Relaxed structures from a DFT study of Si on C's site near the interface of nitrided SiO2 on the polar faces of 4H-SiC

They can include metastable forms and reference structures, such as a clean host or a free molecule. Learned potentials proposed many of the starting structures, and made any amorphous part.

A periodic cell (C82H3N13O62Si123, charge +2), relaxed in r2SCAN:
283
Lattice="11.0972 0 0 -0.4268 11.089 0 -0.4669 -0.38 26.8402" pbc="T T T"
C 7.984 0.701 0.531
C 2.024 2.058 0.703
C 6.342 6.512 0.742
C 3.285 7.282 0.674
C 0.211 7.944 0.668
C 10.128 2.938 0.782
C 1.216 5.056 0.848
N 5.006 1.376 0.909
N 8.377 8.783 0.874
N 5.408 9.565 0.852
N 2.451 10.249 0.93
N 10.543 10.969 0.884
N 7.095 3.607 0.961
N 4.195 4.281 0.96
N 9.248 5.822 0.998
Si 7.106 10.007 1.227
Si 1.576 0.324 1.334
Si 9.726 1.135 1.282
Si 6.682 1.902 1.327
Si 3.757 2.586 1.336
Si 5.031 7.852 1.254
Si 1.996 8.553 1.31
Si 10.046 9.288 1.27
Si 4.142 10.758 1.334
Si 0.763 3.33 1.402
Si 8.776 4.132 1.41
Si 5.842 4.774 1.418
Si 2.946 5.508 1.404
Si -0.159 6.245 1.444
Si 8.051 7.075 1.387
C 1.578 0.376 3.232
C 9.682 1.13 3.195
C 6.711 1.857 3.226
C 3.716 2.589 3.242
C 4.996 7.767 3.179
C 1.995 8.49 3.21
C 10.126 9.234 3.193
C 7.134 10.023 3.167
C 4.147 10.731 3.23
C 0.747 3.334 3.276
C 8.831 4.085 3.287
C 5.857 4.824 3.293
C 2.886 5.556 3.278
C -0.122 6.282 3.3
C 7.981 7.054 3.271
Si 6.287 0.14 3.843
Si 0.295 1.607 3.85
Si 6.701 8.295 3.839
Si 3.715 9.001 3.83
Si 0.72 9.735 3.841
Si 8.839 10.484 3.822
Si 3.29 0.869 3.858
Si 8.408 2.351 3.867
Si 5.427 3.086 3.88
Si 2.455 3.823 3.891
Si 10.547 4.557 3.901
Si 7.558 5.325 3.905
Si 4.584 6.059 3.885
Si 1.59 6.773 3.873
Si 9.691 7.535 3.887
C 6.298 0.139 5.745
C 0.289 1.615 5.744
C 3.716 8.998 5.745
C 0.727 9.729 5.745
C 8.843 10.476 5.742
C 3.295 0.871 5.76
C 8.415 2.349 5.771
C 5.433 3.089 5.782
C 2.449 3.825 5.787
C 10.548 4.563 5.791
C 7.559 5.321 5.796
C 4.581 6.059 5.785
C 1.585 6.766 5.763
C 9.691 7.533 5.786
C 6.697 8.279 5.761
Si 1.57 0.381 6.325
Si 2.005 8.482 6.349
Si 4.171 10.732 6.339
Si 9.691 1.107 6.371
Si 6.714 1.857 6.392
Si 3.729 2.592 6.393
Si 0.736 3.331 6.386
Si 8.835 4.08 6.389
Si 5.854 4.82 6.407
Si 2.877 5.553 6.393
Si -0.127 6.294 6.388
Si 7.98 7.046 6.403
Si 4.996 7.78 6.396
Si 10.123 9.254 6.391
Si 7.136 9.995 6.382
C 1.557 0.392 8.204
C 1.996 8.467 8.238
C 4.186 10.739 8.229
C 9.693 1.103 8.269
C 6.716 1.863 8.297
C 3.734 2.595 8.296
C 0.735 3.332 8.287
C 8.83 4.085 8.274
C 5.849 4.82 8.309
C 2.877 5.553 8.289
C -0.134 6.298 8.279
C 7.982 7.044 8.31
C 4.991 7.779 8.308
C 10.127 9.259 8.31
C 7.136 9.995 8.294
Si 2.447 10.224 8.664
Si -0.109 -0.104 8.918
Si 7.991 0.627 8.923
Si 5.015 1.364 8.922
Si 2.034 2.072 8.876
Si 10.093 2.836 8.859
Si 7.136 3.594 8.928
Si 4.148 4.323 8.941
Si 1.164 5.089 8.881
Si 9.265 5.799 8.925
Si 6.272 6.547 8.94
Si 3.286 7.272 8.931
Si 0.294 8.005 8.933
Si 8.417 8.769 8.934
Si 5.429 9.497 8.924
C 10.08 2.838 10.72
C 7.986 0.639 10.837
C 5.055 1.425 10.84
C 2.048 2.072 10.769
C 7.148 3.619 10.834
C 1.157 5.106 10.758
C 9.249 5.789 10.836
C 6.265 6.555 10.844
C 8.42 8.778 10.84
C 5.446 9.485 10.85
C -0.123 -0.094 10.857
C 4.149 4.325 10.862
C 3.28 7.243 10.863
C 0.221 7.955 10.864
Si 2.409 10.239 10.852
Si 0.702 3.362 11.178
Si 9.674 1.171 11.466
Si 6.735 1.922 11.47
Si 3.719 2.61 11.497
Si 8.853 4.074 11.456
Si 5.865 4.834 11.494
Si 2.837 5.511 11.514
Si -0.17 6.24 11.512
Si 7.979 7.049 11.452
Si 4.979 7.759 11.515
Si 10.108 9.269 11.51
Si 7.15 10.006 11.483
Si 1.874 8.256 11.625
Si 4.371 10.841 11.598
Si 1.381 0.609 11.729
C 0.731 3.312 12.907
C 6.694 1.891 13.342
C 7.996 7.06 13.316
C 9.722 1.176 13.362
C 3.692 2.609 13.401
C 8.9 4.053 13.374
C 5.903 4.835 13.405
C 2.821 5.496 13.45
C 4.966 7.725 13.431
C 10.116 9.31 13.414
C 7.119 10.013 13.371
C -0.134 6.245 13.466
C 1.953 8.438 13.464
C 4.177 10.724 13.454
C 1.567 0.437 13.627
Si 2.212 3.737 13.925
Si -0.385 4.395 13.935
Si 6.293 0.174 14.035
Si 0.324 1.872 14.003
Si 8.406 2.372 13.971
Si 5.432 3.14 14.032
Si 7.658 5.337 13.951
Si 9.667 7.579 13.997
Si 6.7 8.263 13.999
Si 3.688 8.97 13.979
Si 8.809 10.555 13.988
Si 3.353 0.903 14.086
Si 4.553 5.962 14.082
Si 0.705 9.719 14.15
Si 1.555 6.695 14.168
C 0.723 3.345 15.24
H 6.704 8.257 15.478
O 8.425 2.209 15.604
O 7.946 5.454 15.559
O 3.478 8.929 15.595
O 8.579 10.756 15.615
O 3.666 0.991 15.696
O 4.548 5.687 15.713
N 9.498 7.774 15.699
N 6.343 0.439 15.757
N 5.393 3.123 15.781
N 1.628 6.759 15.921
N 0.736 9.403 15.876
Si 7.966 0.777 16.263
H 0.707 3.328 16.328
Si 5.091 1.492 16.359
Si 2.136 8.407 16.357
Si 8.976 6.317 16.471
O 10.345 5.435 16.724
Si 5.01 4.514 16.773
Si -0.634 8.764 16.757
Si 0.596 6.231 17.239
O 6.121 5.19 17.739
O 7.967 0.892 17.832
O 3.901 3.938 17.842
O 8.214 6.785 17.779
O 0.019 7.667 17.765
O 2.608 8.376 17.87
O 9.742 9.687 17.862
O 4.945 1.553 17.965
O 1.154 5.631 18.647
Si 6.868 6.365 18.566
O 5.949 7.69 18.706
O 0.287 0.642 18.84
Si 3.997 2.612 18.796
O 2.529 1.976 18.98
Si 7.634 0.394 19.335
O 6.037 10.354 19.341
Si 10.014 10.47 19.255
Si 2.478 8.842 19.405
O 2.073 10.406 19.363
Si 1.73 0.728 19.585
O 9.013 -0.243 19.841
Si 5.544 8.851 19.77
O 7.436 5.817 19.962
O 3.957 8.79 20.037
O 10.145 6.221 20.138
Si 0.685 6.362 20.068
O 1.442 7.819 20.128
O 7.416 1.747 20.18
O 4.627 2.861 20.246
O -0.362 9.79 20.572
Si 8.807 5.533 20.782
O 8.928 3.908 20.902
O 1.431 0.845 21.184
O 6.256 8.449 21.154
Si 7.926 2.722 21.384
O 1.2 5.62 21.412
Si 5.128 2.634 21.767
Si 0.217 10.656 21.843
O 6.552 3.389 21.948
O 5.418 1.08 22.148
O 8.578 6.175 22.236
O 7.574 10.449 22.182
O 8.671 1.845 22.528
Si 6.6 9.215 22.521
O 10.528 0.028 22.777
O 3.979 3.133 22.769
O 1.268 9.884 22.806
Si 8.979 0.329 23.014
Si 1.3 5.776 23.012
O 5.281 9.805 23.237
O 2.359 6.921 23.438
Si 5.266 0.238 23.523
Si 7.725 6.633 23.506
O 7.327 8.185 23.487
O 1.826 4.378 23.597
O 6.397 5.718 23.662
O -0.098 6.14 23.728
O 3.709 0.23 23.878
Si 3.187 3.665 24.059
Si 2.035 10.351 24.162
O 8.64 0.012 24.584
O 4.594 7.319 24.724
O 6.139 0.861 24.762
O 4.207 4.679 24.803
Si 5.302 5.861 24.828
O 8.632 6.545 24.824
Si 2.996 7.526 24.783
O 2.575 9.057 24.946
O 1.496 0.122 25.126
O 2.658 2.527 25.083
Si 10.123 6.053 25.08
O -0.056 2.16 25.194
O 8.259 2.375 25.343
Si 7.598 0.868 25.494
O 9.98 4.473 25.454
Si 1.42 1.649 25.663
Si 9.73 2.912 25.797
O 2.517 6.693 26.11
O -0.279 7.146 26.109
O 6.151 5.856 26.203
H 0.794 4.682 26.597

A periodic cell (C82H3N13O62Si123, charge +4), relaxed in r2SCAN:
283
Lattice="11.0972 0 0 -0.4268 11.089 0 -0.4669 -0.38 26.8402" pbc="T T T"
C 7.977 0.709 0.523
C 3.261 7.248 0.619
C 0.235 7.913 0.625
C 2.015 2.062 0.697
C 6.315 6.507 0.722
C 10.119 2.944 0.773
C 1.204 5.045 0.838
N 5.403 9.579 0.846
N 5 1.382 0.904
N 8.384 8.788 0.877
N 2.451 10.266 0.925
N 10.538 10.974 0.887
N 7.084 3.613 0.953
N 4.182 4.275 0.954
N 9.231 5.828 0.991
Si 7.105 10.028 1.214
Si 1.571 0.344 1.328
Si 9.71 1.149 1.271
Si 6.676 1.906 1.32
Si 3.745 2.582 1.331
Si 5.031 7.891 1.264
Si 1.998 8.602 1.315
Si 10.042 9.313 1.271
Si 4.143 10.78 1.333
Si 0.752 3.322 1.397
Si 8.764 4.131 1.403
Si 5.824 4.764 1.417
Si 2.93 5.479 1.403
Si -0.17 6.223 1.439
Si 8.051 7.086 1.391
C 1.577 0.376 3.227
C 9.682 1.129 3.186
C 6.709 1.859 3.219
C 3.711 2.589 3.237
C 4.986 7.765 3.165
C 2.002 8.483 3.189
C 10.131 9.225 3.185
C 7.131 10.022 3.157
C 4.146 10.735 3.225
C 0.741 3.333 3.27
C 8.825 4.085 3.279
C 5.849 4.823 3.286
C 2.879 5.552 3.27
C -0.128 6.28 3.288
C 7.968 7.052 3.265
Si 6.284 0.148 3.844
Si 0.289 1.611 3.849
Si 6.699 8.303 3.844
Si 3.716 9.017 3.84
Si 0.717 9.747 3.841
Si 8.832 10.493 3.818
Si 3.287 0.875 3.861
Si 8.401 2.355 3.866
Si 5.42 3.085 3.881
Si 2.448 3.818 3.892
Si 10.54 4.552 3.9
Si 7.549 5.32 3.905
Si 4.575 6.054 3.884
Si 1.584 6.766 3.869
Si 9.687 7.529 3.886
C 6.299 0.137 5.741
C 0.29 1.61 5.74
C 3.714 8.997 5.74
C 0.727 9.723 5.738
C 8.842 10.471 5.734
C 3.294 0.868 5.757
C 8.415 2.346 5.766
C 5.432 3.086 5.779
C 2.448 3.822 5.783
C 10.546 4.56 5.785
C 7.555 5.317 5.791
C 4.577 6.057 5.778
C 1.581 6.763 5.753
C 9.685 7.529 5.778
C 6.692 8.277 5.756
Si 1.57 0.38 6.324
Si 2.003 8.474 6.349
Si 4.171 10.731 6.342
Si 9.691 1.106 6.371
Si 6.714 1.857 6.395
Si 3.73 2.592 6.396
Si 0.736 3.329 6.387
Si 8.834 4.077 6.39
Si 5.852 4.817 6.409
Si 2.875 5.549 6.393
Si -0.13 6.287 6.388
Si 7.976 7.039 6.405
Si 4.993 7.775 6.4
Si 10.119 9.247 6.391
Si 7.133 9.991 6.385
C 1.561 0.383 8.2
C 1.995 8.462 8.233
C 4.188 10.737 8.228
C 9.695 1.098 8.265
C 6.717 1.861 8.295
C 3.734 2.592 8.295
C 0.736 3.327 8.284
C 8.83 4.082 8.27
C 5.848 4.817 8.306
C 2.875 5.55 8.284
C -0.135 6.294 8.274
C 7.98 7.041 8.306
C 4.99 7.776 8.304
C 10.126 9.255 8.304
C 7.136 9.992 8.29
Si 2.446 10.218 8.655
Si -0.107 -0.109 8.916
Si 7.992 0.625 8.924
Si 5.016 1.365 8.923
Si 2.034 2.068 8.875
Si 10.093 2.833 8.858
Si 7.136 3.593 8.93
Si 4.148 4.322 8.943
Si 1.164 5.086 8.881
Si 9.264 5.796 8.925
Si 6.271 6.543 8.941
Si 3.285 7.269 8.931
Si 0.291 8.001 8.931
Si 8.414 8.765 8.935
Si 5.427 9.494 8.925
C 10.082 2.834 10.718
C 7.99 0.636 10.834
C 5.054 1.425 10.838
C 2.056 2.057 10.769
C 7.149 3.618 10.832
C 1.159 5.104 10.755
C 9.25 5.789 10.834
C 6.264 6.555 10.842
C 8.416 8.777 10.837
C 5.435 9.486 10.847
Si 2.408 10.241 10.846
C -0.107 -0.102 10.855
C 4.149 4.329 10.86
C 3.276 7.254 10.858
C 0.22 7.957 10.858
Si 0.7 3.36 11.18
Si 9.676 1.172 11.473
Si 6.74 1.924 11.476
Si 3.723 2.614 11.505
Si 8.854 4.074 11.46
Si 5.866 4.834 11.499
Si 2.835 5.508 11.521
Si -0.171 6.234 11.518
Si 7.978 7.046 11.456
Si 4.98 7.756 11.522
Si 10.104 9.265 11.518
Si 7.149 10.007 11.49
Si 1.866 8.244 11.632
Si 4.38 10.85 11.611
Si 1.371 0.622 11.751
C 0.734 3.307 12.908
C 6.696 1.89 13.342
C 7.996 7.058 13.315
C 9.725 1.173 13.363
C 3.694 2.609 13.403
C 8.903 4.051 13.374
C 5.905 4.834 13.404
C 2.822 5.496 13.449
C 4.966 7.723 13.431
C 10.115 9.308 13.414
C 7.118 10.011 13.373
C -0.132 6.244 13.464
C 1.954 8.441 13.458
C 4.177 10.724 13.454
C 1.571 0.431 13.631
Si 2.214 3.736 13.931
Si -0.384 4.394 13.942
Si 6.297 0.175 14.045
Si 0.324 1.872 14.012
Si 8.407 2.373 13.978
Si 5.436 3.141 14.042
Si 7.658 5.336 13.956
Si 9.665 7.577 14.004
Si 6.7 8.26 14.005
Si 3.69 8.969 13.984
Si 8.808 10.552 13.995
Si 3.357 0.906 14.097
Si 4.556 5.96 14.089
Si 1.556 6.692 14.174
Si 0.701 9.714 14.159
C 0.727 3.345 15.243
H 6.701 8.255 15.483
O 8.43 2.207 15.606
O 7.946 5.452 15.559
O 3.474 8.932 15.594
O 8.58 10.755 15.617
O 3.67 0.992 15.701
O 4.55 5.685 15.715
N 9.493 7.772 15.701
N 6.346 0.44 15.761
N 5.397 3.124 15.785
N 1.633 6.761 15.918
N 0.732 9.4 15.877
Si 7.97 0.776 16.274
H 0.711 3.324 16.331
Si 5.095 1.494 16.371
Si 2.136 8.409 16.366
Si 8.978 6.31 16.476
O 10.353 5.431 16.705
Si 5.013 4.516 16.784
Si 10.457 8.762 16.764
Si 0.599 6.227 17.236
O 6.125 5.192 17.745
O 7.969 0.893 17.84
O 3.901 3.938 17.843
O 8.227 6.769 17.79
O 0.021 7.661 17.762
O 2.61 8.379 17.875
O 9.736 9.683 17.865
O 4.949 1.557 17.973
O 1.157 5.624 18.64
Si 6.875 6.364 18.576
O 5.964 7.695 18.707
O 0.296 0.632 18.839
Si 3.998 2.615 18.803
O 2.533 1.976 18.993
Si 7.64 0.396 19.346
Si 10.016 10.467 19.257
Si 2.486 8.84 19.413
O 2.084 10.403 19.38
O 6.043 10.356 19.353
Si 1.736 0.724 19.591
Si 5.551 8.85 19.771
O 9.021 -0.236 19.852
O 7.438 5.825 19.979
O 3.965 8.78 20.042
O 10.154 6.222 20.145
Si 0.693 6.359 20.058
O 1.45 7.811 20.132
O 7.42 1.749 20.192
O 4.633 2.875 20.251
O -0.362 9.778 20.572
Si 8.815 5.537 20.786
O 8.935 3.915 20.916
O 1.428 0.838 21.192
O 6.26 8.446 21.161
Si 7.936 2.725 21.391
O 1.215 5.602 21.397
Si 5.138 2.634 21.764
Si 0.216 10.646 21.838
O 6.561 3.381 21.969
O 5.402 1.074 22.145
O 8.599 6.182 22.249
O 7.559 10.464 22.193
O 8.691 1.852 22.536
Si 6.594 9.222 22.52
O 10.531 0.007 22.787
O 3.996 3.136 22.781
O 1.267 9.874 22.811
Si 8.986 0.332 23.009
Si 1.321 5.767 22.986
O 5.271 9.798 23.247
O 2.381 6.917 23.418
Si 5.257 0.235 23.516
Si 7.74 6.658 23.502
O 7.324 8.201 23.499
O 1.838 4.384 23.611
O 6.419 5.729 23.678
O -0.065 6.154 23.724
O 3.706 0.223 23.902
Si 3.199 3.662 24.06
Si 2.023 10.354 24.16
O 8.65 0.027 24.591
Si 2.999 7.545 24.747
O 6.131 0.865 24.759
O 4.211 4.685 24.821
Si 5.308 5.859 24.817
O 8.655 6.582 24.831
O 4.59 7.318 24.763
Si 10.133 6.048 25.044
O 2.544 9.051 24.965
O 1.486 0.121 25.135
O 2.662 2.532 25.094
O -0.058 2.172 25.19
O 8.245 2.395 25.343
Si 7.592 0.88 25.471
O 9.982 4.486 25.456
Si 1.417 1.653 25.649
Si 9.723 2.917 25.781
O 2.515 6.686 26.108
O -0.249 7.177 26.097
O 6.148 5.881 26.213
H 0.784 4.66 26.587

A periodic cell (C82H3N13O62Si123, charge +1, net moment 1 μB), relaxed in HSE06:
283
Lattice="11.0972 0 0 -0.4268 11.089 0 -0.4669 -0.38 26.8402" pbc="T T T"
C 7.989 0.699 0.549
C 2.03 2.06 0.72
C 3.289 7.289 0.693
C 0.205 7.944 0.682
C 10.13 2.938 0.807
C 6.339 6.516 0.756
N 5.008 1.376 0.934
C 1.216 5.059 0.87
N 8.375 8.783 0.897
N 5.408 9.564 0.878
N 10.544 10.968 0.907
N 7.097 3.608 0.983
N 4.197 4.282 0.984
N 9.247 5.822 1.02
N 2.452 10.248 0.951
Si 9.729 1.132 1.308
Si 5.029 7.851 1.286
Si 1.993 8.547 1.33
Si 10.046 9.285 1.296
Si 7.106 10.004 1.255
Si 1.578 0.322 1.357
Si 6.684 1.902 1.351
Si 3.762 2.588 1.364
Si 0.767 3.332 1.425
Si 8.776 4.135 1.437
Si 5.844 4.777 1.442
Si 2.949 5.513 1.426
Si 8.047 7.075 1.409
Si 4.142 10.756 1.363
Si -0.162 6.247 1.467
C 1.577 0.378 3.248
C 9.681 1.131 3.211
C 6.712 1.858 3.242
C 4.996 7.769 3.201
C 1.993 8.491 3.227
C 10.125 9.235 3.209
C 7.134 10.025 3.184
C 4.146 10.731 3.25
C 3.716 2.591 3.26
C 0.748 3.336 3.292
C 8.831 4.086 3.306
C 5.857 4.826 3.31
C 2.886 5.559 3.294
C -0.123 6.284 3.318
C 7.979 7.055 3.286
Si 3.713 9.001 3.849
Si 8.841 10.484 3.839
Si 6.287 0.14 3.861
Si 3.29 0.869 3.876
Si 0.294 1.608 3.865
Si 8.408 2.351 3.884
Si 5.428 3.087 3.896
Si 2.455 3.825 3.908
Si 10.547 4.558 3.917
Si 7.557 5.327 3.922
Si 4.585 6.061 3.904
Si 1.59 6.775 3.89
Si 9.69 7.537 3.903
Si 6.7 8.297 3.858
Si 0.72 9.734 3.857
C 6.297 0.14 5.756
C 3.293 0.872 5.77
C 0.288 1.617 5.752
C 8.413 2.35 5.781
C 5.433 3.091 5.791
C 2.449 3.826 5.797
C 10.547 4.565 5.8
C 7.557 5.323 5.807
C 4.58 6.061 5.796
C 1.584 6.767 5.773
C 9.689 7.536 5.795
C 6.696 8.281 5.772
C 3.714 8.999 5.756
C 0.727 9.731 5.755
C 8.842 10.477 5.752
Si 1.566 0.384 6.333
Si 9.689 1.109 6.379
Si 6.712 1.859 6.402
Si 3.728 2.594 6.402
Si 0.734 3.333 6.395
Si 8.833 4.082 6.397
Si 5.852 4.822 6.416
Si 2.875 5.555 6.403
Si -0.129 6.297 6.396
Si 7.979 7.049 6.413
Si 4.994 7.783 6.409
Si 2.003 8.484 6.361
Si 10.122 9.257 6.401
Si 7.135 9.998 6.393
Si 4.169 10.733 6.351
C 1.557 0.391 8.202
C 1.996 8.468 8.244
C 4.183 10.738 8.235
C 9.692 1.103 8.27
C 6.713 1.863 8.3
C 3.733 2.595 8.296
C 0.735 3.332 8.289
C 8.828 4.087 8.275
C 5.847 4.82 8.312
C 2.876 5.553 8.291
C -0.135 6.301 8.281
C 7.981 7.046 8.314
C 4.99 7.779 8.314
C 10.127 9.261 8.312
C 7.135 9.995 8.298
Si 2.437 10.231 8.664
Si -0.11 -0.101 8.918
Si 7.989 0.63 8.924
Si 5.011 1.365 8.924
Si 2.03 2.072 8.871
Si 10.091 2.837 8.856
Si 7.134 3.594 8.928
Si 4.144 4.322 8.943
Si 1.161 5.091 8.88
Si 9.264 5.8 8.924
Si 6.27 6.547 8.941
Si 3.282 7.272 8.938
Si 0.293 8.008 8.936
Si 8.417 8.772 8.935
Si 5.427 9.5 8.93
C 10.081 2.836 10.713
C 7.983 0.639 10.832
C 5.052 1.421 10.835
C 2.044 2.083 10.756
C 7.149 3.616 10.828
C 1.157 5.109 10.752
C 9.251 5.787 10.83
C 6.268 6.551 10.841
C 8.427 8.777 10.836
C 5.455 9.481 10.848
C -0.13 -0.09 10.851
C 4.151 4.316 10.858
C 3.282 7.229 10.863
C 0.223 7.956 10.861
Si 2.412 10.23 10.854
Si 0.71 3.359 11.153
Si 9.676 1.163 11.448
Si 8.858 4.068 11.44
Si 7.985 7.047 11.437
Si 6.733 1.914 11.453
Si 3.72 2.601 11.478
Si 5.866 4.828 11.481
Si 2.844 5.504 11.5
Si -0.164 6.24 11.497
Si 4.981 7.754 11.502
Si 10.117 9.269 11.494
Si 7.154 9.999 11.466
Si 1.886 8.249 11.613
Si 4.375 10.83 11.584
Si 1.382 0.612 11.704
C 0.728 3.311 12.883
C 9.723 1.176 13.347
C 6.691 1.889 13.328
C 7.998 7.06 13.301
C 3.689 2.607 13.386
C 8.901 4.052 13.358
C 5.905 4.832 13.393
C 2.82 5.49 13.438
C 4.967 7.719 13.419
C 10.116 9.31 13.4
C 7.12 10.012 13.356
C 4.178 10.72 13.443
C -0.135 6.242 13.453
C 1.953 8.43 13.457
C 1.565 0.438 13.611
Si 8.407 2.368 13.945
Si 2.207 3.732 13.897
Si -0.384 4.389 13.906
Si 7.662 5.335 13.928
Si 6.291 0.172 14.012
Si 0.325 1.868 13.974
Si 5.428 3.134 14.009
Si 9.672 7.577 13.974
Si 6.702 8.262 13.976
Si 3.688 8.966 13.962
Si 8.809 10.556 13.966
Si 3.352 0.9 14.059
Si 4.552 5.956 14.063
Si 1.555 6.691 14.148
Si 0.707 9.719 14.122
C 0.721 3.34 15.206
O 7.957 5.455 15.536
H 6.709 8.257 15.456
O 8.422 2.209 15.581
O 3.479 8.919 15.579
O 8.573 10.758 15.594
N 6.342 0.441 15.736
O 3.667 0.988 15.671
O 4.547 5.677 15.697
N 9.505 7.771 15.681
N 5.388 3.12 15.763
N 1.624 6.755 15.907
N 0.736 9.4 15.85
Si 7.963 0.78 16.231
Si 5.088 1.49 16.329
H 0.704 3.324 16.293
Si 2.128 8.403 16.323
Si 8.982 6.316 16.446
O 10.345 5.434 16.717
Si -0.626 8.76 16.73
Si 5.012 4.508 16.751
Si 0.593 6.234 17.221
O 6.121 5.189 17.719
O 0.017 7.665 17.747
O 7.964 0.893 17.802
O 3.917 3.935 17.84
O 8.213 6.778 17.754
O 2.586 8.396 17.843
O 9.772 9.69 17.845
O 4.938 1.548 17.937
Si 6.874 6.357 18.542
O 1.145 5.636 18.638
O 5.959 7.682 18.702
O 0.285 0.652 18.831
Si 4 2.6 18.774
O 2.527 1.974 18.955
Si 10.02 10.474 19.236
Si 7.636 0.385 19.296
O 6.04 10.345 19.308
Si 2.469 8.846 19.376
O 2.067 10.41 19.368
Si 1.728 0.734 19.57
Si 5.541 8.85 19.746
O 9.009 -0.256 19.802
O 7.444 5.812 19.939
O 3.952 8.787 19.995
O 10.142 6.212 20.138
Si 0.68 6.369 20.055
O 1.435 7.825 20.105
O 7.415 1.725 20.158
O 4.611 2.821 20.239
O -0.364 9.82 20.57
Si 8.805 5.513 20.765
O 8.922 3.887 20.866
O 6.232 8.471 21.145
O 1.43 0.869 21.167
Si 7.917 2.708 21.355
O 1.191 5.649 21.412
Si 5.124 2.622 21.756
Si 0.218 10.689 21.836
O 6.546 3.385 21.907
O 5.429 1.081 22.168
O 8.567 6.122 22.23
O 7.613 10.426 22.172
O 8.648 1.84 22.512
Si 6.617 9.213 22.509
O 10.534 0.067 22.772
O 3.988 3.13 22.766
O 1.267 9.925 22.804
Si 8.979 0.335 23.01
Si 1.293 5.777 23.014
O 5.325 9.818 23.256
O 7.342 8.158 23.445
Si 5.286 0.24 23.543
Si 7.729 6.607 23.498
O 2.341 6.918 23.457
O 1.835 4.37 23.559
O 6.397 5.708 23.681
O -0.097 6.118 23.749
O 3.73 0.217 23.89
Si 3.188 3.667 24.048
Si 2.038 10.362 24.165
O 8.633 0.017 24.576
O 4.584 7.321 24.695
O 6.149 0.867 24.783
O 4.198 4.686 24.791
Si 5.292 5.868 24.835
O 8.637 6.537 24.813
Si 2.99 7.527 24.794
O 2.559 9.056 24.934
O 1.511 0.139 25.132
O 2.653 2.54 25.078
Si 10.122 6.05 25.103
O -0.047 2.171 25.221
O 8.275 2.366 25.362
Si 7.608 0.865 25.513
O 9.976 4.473 25.482
Si 1.429 1.659 25.682
Si 9.737 2.913 25.829
O 2.539 6.714 26.133
O -0.296 7.139 26.134
O 6.114 5.873 26.22
H 0.789 4.687 26.621
